Simulation summary

r²SCAN run on Nb15CdB16 (space group Cmm2) finished: net magnetization = 0.00 μB/atom
PBEsol run on Y₆In₂O (space group Fm3̄m, no. 225) finished: net magnetization = 0.00 μB/atom
r²SCAN run on USi₃ (space group Pm3̄m, no. 221) finished: net magnetization = 0.00 μB/atom
r2SCAN+rVV10 run on C8O4Se2 (space group Pnnm) finished: net magnetization = 0.00 μB/atom
r2SCAN+rVV10 run on Nb2Ir (space group P42/mnm) finished: net magnetization = 0.00 μB/atom
HSE06 run on BaBi₂Ta₂O₉ (space group Fmm2, no. 42) finished: net magnetization = 0.00 μB/atom
r²SCAN run on PrEu (space group P6̄m2, no. 187) (remark: 4f moments left out) finished: net magnetization = 0.00 μB/atom
r2SCAN+rVV10 run on RuTeSe (space group P2₁3, no. 198) finished: net magnetization = 0.00 μB/atom
r²SCAN run on HfTa₂C₂ (space group Immm, no. 71) finished: net magnetization = 0.00 μB/atom
r²SCAN run on Fe₂Zn (space group Fmmm, no. 69) finished: net magnetization = 1.80 μB/atom
r²SCAN run on Fe₂Ni₅Ga (space group Cmmm, no. 65) finished: net magnetization = 1.17 μB/atom
r²SCAN run on MnAl₃ (space group P3̄m1, no. 164) (remark: the magnetic order is undecided) finished: net magnetization = 0.07 μB/atom
r²SCAN run on Y₂₇CuB₅₃ (space group P6̄m2, no. 187) finished: net magnetization = 0.00 μB/atom
r²SCAN run on DyCu₄Al (space group P3m1, no. 156) (remark: 4f moments left out) finished: net magnetization = 0.00 μB/atom
r²SCAN run on ordered Zr₀.₅Ti₁.₅Sb (space group I4mm, no. 107) (remark: the magnetic order is undecided) finished: net magnetization = 0.04 μB/atom
PBEsol run on Cr23C6-type Co₂₀Al₃B₆ finished: net magnetization = 0.60 μB/atom; vs measured: saturation moment per atom = 0.41 μB (Cr23C6 type)
r²SCAN run on spiroffite (Mn₂Te₃O₈) finished: net magnetization = 0.00 μB/atom
PBEsol run on Cu₃As (space group I4̄3d, no. 220) finished: net magnetization = 0.00 μB/atom
r2SCAN+rVV10 run on Hg₂CdTe₂S (space group Imm2, no. 44) finished: net magnetization = 0.00 μB/atom
r2SCAN+U run on SrFe₂Sb₂O₈ (space group P2₁/c, no. 14) finished: net magnetization = 0.00 μB/atom
r²SCAN run on Ba₂MgAsP (space group Cmc2₁, no. 36) finished: net magnetization = 0.00 μB/atom
r²SCAN run on CuAg₂₄Sn₇ (space group Imm2, no. 44) finished: net magnetization = 0.00 μB/atom
r2SCANh run on Ca₃₂MnTi₇N₃₂ (space group P1, no. 1) (remark: the magnetic order is undecided) finished: net magnetization = 0.04 μB/atom
r²SCAN run on Sm11Mg9Ni4 (space group Cmmm) (remark: 4f moments left out; the magnetic order is undecided) finished: net magnetization = 0.00 μB/atom